compound	space group	functional	energy separation to the next valence band of the same spin [eV]
orthorhombic NiGaBO<sub>4</sub>	#63	r2SCAN+U	0.27
orthorhombic CuSO<sub>4</sub>	#62	r2SCAN	0.00